First-principles data

Formula; Symmetry; Case; Method; Result
Sr₂MgAg intermetallic; R3m, No. 160; -; PET-OMat-S (machine-learned potential); lowest zone-center optical phonon frequency (negative if imaginary) 62.33 cm^-1
AuZn₂Al₆ intermetallic; P6̄2m, No. 189; -; HSE06; lowest zone-center optical phonon frequency (negative if imaginary) 80.34 cm^-1
silver gallium selenide; R3̄m, No. 166; in the AgInSe₂ lattice; GGA-PBEsol; lowest zone-center optical phonon frequency (negative if imaginary) -29.51 cm^-1
ScBS₃; R3̄c, No. 167; -; GGA-PBEsol; "lowest zone-center optical phonon frequency (negative if imaginary) 56.10 cm^-1; ⟨ε∞⟩ 7.891; mean κ_lat (T = 300 K) 3.483 W m⁻¹ K⁻¹; phonon thermal conductivity perpendicular to the c-axis at 300 K 3.431 W m⁻¹ K⁻¹; lattice contribution to the c-axis thermal conductivity at 300 K 3.585 W m⁻¹ K⁻¹; mean phonon thermal conductivity κph at 300 K, excluding phonon-isotope scattering 3.508 W m⁻¹ K⁻¹"